compound; space group; method; heat of formation [eV per atom]
CrTa7Nb8S8 (chromium tantalum niobium sulfide); P4mm; r2SCAN+rVV10; -0.74
CaNiO2 (calcium nickel oxide); Fd-3m; r2SCAN+U; -2.20
Mg4In2O7 (magnesium indium oxide); P-1; r2SCAN; -2.48
CaAgSb (calcium silver antimonide); Pnma; r2SCAN+rVV10; -0.80
BiGeSe4; C2/c; r2SCAN+rVV10; -0.28
La2BiS5 (lanthanum bismuth sulfide); P-1; r2SCAN+rVV10; -1.73
VSbF8; P-1; r2SCAN+U; -2.74
olivine lithium nickel phosphate; -; HSE06; -2.22